| Formula | Symmetry | Case | Method | Result |
|---|---|---|---|---|
| In2GaP3 | I-4m2 | at 4 GPa | r2SCAN | min. optical phonon freq. at Γ (imag. as negative) 63.78 cm⁻¹; orientation-averaged phonon thermal conductivity at 300 K 42.52 W/(m K); phonon thermal conductivity κ_ph in the plane normal to c at 300 K 46.98 W/(m K); average lattice thermal conductivity of the isotopically pure crystal at 300 K 43.60 W/(m K) |
| Ir1 O4 Ta1 | No. 109 | - | evGW0@r²SCAN | computed E_g 2.34 eV |